DFT results

* YbHf₂O₄S in Cmcm, orthorhombic: r²SCAN formation energy -3.38 eV per atom
* Zn₃Al₂Sb₂Te₃ in C2, monoclinic: r2SCAN+rVV10 formation energy -0.39 eV per atom
* Mg2SiO4 in Fd-3m: the Bethe-Salpeter equation (on r2SCAN's bands) BSE-calculated electron–hole binding energy of the lowest-lying spin-singlet exciton 0.654 eV, energy separation from S1 to the first bright excitonic state 121 meV, total oscillator strength of the first bright excitonic transition 5.38 per nm³, lowest bright exciton oscillator strength for optimally polarised light 5.4 per nm³
* Rb₂Na₈O₅ in I4/mmm, tetragonal: GGA-PBE ρ_calc 2.96 g/cm3, energy relative to competing phases 8 meV/atom, cohesive energy per atom 2.85 eV per atom
* GdPtP in P-6m2, hexagonal: r²SCAN ρ_calc 10.92 g/cm3, energy relative to competing phases -86 meV/atom, cohesive energy per atom 5.85 eV per atom, density of states at the Fermi energy 0.28 per eV per atom
* TlAuTe in Pmma: rev-vdW-DF2 formation energy -0.17 eV per atom
* CsTlSn₂Te₆ in P1, triclinic: HSE calculated band gap 1.42 eV
* Sr₂PN₃ in Cm, monoclinic: HSE V/N 14.6 Å³/atom
* LiYBr₂ in P6₃/mmc, hexagonal: r²SCAN compression modulus 39 GPa
* VMnOsGe in F-43m: r²SCAN formation energy -0.22 eV per atom
* FeIr3 in Pmm2: r²SCAN magnetization μ_0M (r2SCAN) 0.00 T
* ScNiSi in Pnma, orthorhombic: GGA-PBE ρ_calc 4.87 g/cm3, energy relative to competing phases -46 meV/atom, cohesive energy per atom 5.37 eV per atom, density of states at the Fermi energy 0.49 per eV per atom
* Ti₂Co₃AlSn in R3m, rhombohedral: GGA-PBE ρ_calc 6.89 g/cm3, energy relative to competing phases -11 meV/atom, cohesive energy per atom 5.13 eV per atom
* Lu3Pt3AlSi2 in P-62m: GGA-PBE ρ_calc 12.31 g/cm3, energy relative to competing phases 45 meV/atom, cohesive energy per atom 5.75 eV per atom, density of states at the Fermi energy 0.40 per eV per atom
* BeBON in P3m1, trigonal: GGA-PBE ρ_calc 3.20 g/cm3, energy relative to competing phases 159 meV/atom, cohesive energy per atom 6.43 eV per atom
* monoclinic ruthenium tetraphosphide: r2SCAN+rVV10 ρ_calc 4.85 g/cm3, energy relative to competing phases 16 meV/atom, cohesive energy per atom 4.70 eV per atom [experimental value: density = 4.86 g/cm³ (r (CdP4 type), 298 K, X-ray density)]
* K2C2O5 in Imm2: HSE calculated band gap 6.53 eV
* EuIr4Al in Cmmm: r²SCAN ρ_calc 15.18 g/cm3, energy relative to competing phases 241 meV/atom, cohesive energy per atom 6.11 eV per atom, density of states at the Fermi energy 1.18 per eV per atom
* LiAlSiS4 in I-4: HSE calculated direct band gap 4.61 eV
* FeIr2Sb2 in P-6m2: GGA-PBE calculated band gap 0.00 eV
* Sc₂MoB₆ in R-3m, rhombohedral: r²SCAN formation energy -0.89 eV per atom
* AgInAt₂ in I4/mcm, tetragonal: HSE net magnetic moment μ 0.00 μB/atom
* Ce₂Mn₉Al₈ in R-3m, rhombohedral: r²SCAN calculated band gap 0.00 eV
* CoMnSe2 in R3m: HSE06+D3 V/N 23.0 Å³/atom
* Y₃O₄Cl in Cmcm, orthorhombic: HSE calculated direct band gap 5.75 eV, ρ_calc 4.50 g/cm3, energy relative to competing phases 11 meV/atom
* melilite-type Ba₂CoSi₂O₇: r²SCAN formation energy -2.90 eV per atom
* NaSbN₂ in I4₁/amd, tetragonal: r²SCAN V/N 12.1 Å³/atom
* NpHfC2 in Fm-3m: r2SCAN+rVV10 maximum atomic magnetic moment μ_max 2.35 Bohr magnetons, magnetic polarization J 0.50 T, unsigned degree of spin polarisation at EF 35 %, lowest energy among non-FM spin configurations, referenced to FM 104 meV per magnetic atom
* Heusler Ru₂MnSn: r²SCAN compression modulus 204 GPa
* Zn2Mn3RuO8 in P-1: r²SCAN formation energy -1.75 eV per atom
* Li3Co4O8 in P-3m1: r²SCAN calculated band gap 0.00 eV
* Mn₂NiP₆ in Pnnm, orthorhombic: GGA-PBE net magnetic moment μ 0.00 μB/atom